According to hybrid DFT (HSE06), V_In-mediated Hf_In diffusion in bixbyite In2O3 (doubly negative) (remark: r2SCAN's value in the smaller cell, where this and the later corrections are taken, differs from the larger cell's by 0.22 eV; this method missed its lab check) has a migration barrier (in all three dimensions) of 3.09 eV.